First-principles data

B₂GdOs (Pnma); r2SCAN; shortest B–B bond length: 1.78 Å; minimum osmium–boron bond distance d_min: 2.24 Å; minimum gadolinium–boron bond distance d_min: 2.64 Å
CoInTi (Cmcm); r2SCAN; minimum titanium–cobalt bond distance d_min: 2.51 Å; minimum cobalt–indium bond distance d_min: 2.53 Å
Ba₂FeHO₁₄P₄ (P1); r2SCAN+U; minimum hydrogen–oxygen bond distance d_min: 1.03 Å; minimum phosphorus–oxygen bond distance d_min: 1.50 Å; minimum iron–oxygen bond distance d_min: 1.99 Å; minimum barium–oxygen bond distance d_min: 2.68 Å
FrAmW2O8 (P-1); r2SCAN+U; minimum tungsten–oxygen bond distance d_min: 1.78 Å; minimum americium–oxygen bond distance d_min: 2.35 Å; minimum francium–oxygen bond distance d_min: 3.00 Å
Sc3PTe (P21/m); r2SCAN; minimum scandium–phosphorus bond distance d_min: 2.61 Å; minimum scandium–tellurium bond distance d_min: 2.99 Å
Cs₂LiNaTe₂ (P4̄m2); r2SCAN+rVV10; minimum lithium–tellurium bond distance d_min: 3.03 Å; minimum sodium–tellurium bond distance d_min: 3.03 Å; minimum cesium–sodium bond distance d_min: 3.86 Å
Na₃Te₈ThY₃ (R3̄m); r2SCAN+rVV10; minimum yttrium–tellurium bond distance d_min: 3.08 Å; minimum thorium–tellurium bond distance d_min: 3.14 Å; minimum sodium–tellurium bond distance d_min: 3.21 Å
Ag₂PdPt₃S₈ (P2/m); r2SCAN; minimum platinum–sulfur bond distance d_min: 2.33 Å; minimum palladium–sulfur bond distance d_min: 2.40 Å; minimum silver–sulfur bond distance d_min: 2.50 Å
Pd₄Sb₄Ti₂Zr (Pm); r2SCAN; minimum palladium–antimony bond distance d_min: 2.59 Å; minimum titanium–antimony bond distance d_min: 2.74 Å; minimum zirconium–palladium bond distance d_min: 2.91 Å
BSb₃Zr₅ (P6₃/mcm); r2SCAN; minimum zirconium–boron bond distance d_min: 2.45 Å; shortest Zr–Zr bond length: 2.89 Å; minimum zirconium–antimony bond distance d_min: 2.95 Å
NbPtGa (P63/mmc); r2SCAN; minimum platinum–gallium bond distance d_min: 2.56 Å; shortest Nb–Nb bond length: 2.78 Å
CuSe₄Zr₂ (Fd3̄m); r2SCAN; minimum copper–selenium bond distance d_min: 2.38 Å; minimum zirconium–selenium bond distance d_min: 2.71 Å
Cu₂NiZn (C2/m); r2SCAN; shortest Cu–Cu bond length: 2.48 Å; minimum nickel–copper bond distance d_min: 2.51 Å; minimum nickel–zinc bond distance d_min: 2.51 Å
PrAuIn (P-62m); r2SCAN; minimum gold–indium bond distance d_min: 2.87 Å; minimum praseodymium–gold bond distance d_min: 3.17 Å
In₈PtSc₂ (P4/mmm); r2SCAN; minimum platinum–indium bond distance d_min: 2.76 Å; shortest In–In bond length: 3.09 Å; minimum scandium–indium bond distance d_min: 3.15 Å
Rb2CeSm2Se6 (C2/m); r2SCAN+rVV10; minimum cerium–selenium bond distance d_min: 2.86 Å; minimum samarium–selenium bond distance d_min: 2.92 Å; minimum rubidium–selenium bond distance d_min: 3.44 Å
CuIr₂Rh₆ (C2/m); r2SCAN; minimum rhodium–iridium bond distance d_min: 2.65 Å; minimum rhodium–copper bond distance d_min: 2.66 Å
FeH₆Li₃Na (R3̄m); r2SCAN; minimum iron–hydrogen bond distance d_min: 1.61 Å; minimum lithium–hydrogen bond distance d_min: 1.95 Å; minimum sodium–hydrogen bond distance d_min: 2.46 Å
Ta₃V₂W₃ (Immm); r2SCAN; minimum vanadium–tungsten bond distance d_min: 2.58 Å; minimum tantalum–vanadium bond distance d_min: 2.73 Å; minimum tantalum–tungsten bond distance d_min: 2.78 Å
AsBiC₂Sc₄ (P6̄m2); r2SCAN; minimum scandium–carbon bond distance d_min: 2.28 Å; minimum scandium–arsenic bond distance d_min: 2.76 Å; minimum scandium–bismuth bond distance d_min: 3.23 Å
Na3Cd2IrO6 (C2/m); r2SCAN; minimum iridium–oxygen bond distance d_min: 1.96 Å; minimum cadmium–oxygen bond distance d_min: 2.30 Å; minimum sodium–oxygen bond distance d_min: 2.33 Å
Cu₂NbPd₈ (C2/m); r2SCAN; minimum palladium–copper bond distance d_min: 2.65 Å; minimum niobium–palladium bond distance d_min: 2.68 Å
nickel titanate (NiTiO₃) (P1); r2SCAN+U; minimum titanium–oxygen bond distance d_min: 1.76 Å; minimum nickel–oxygen bond distance d_min: 1.97 Å
Ru₂Y₅ (C2/c); r2SCAN; minimum yttrium–ruthenium bond distance d_min: 2.72 Å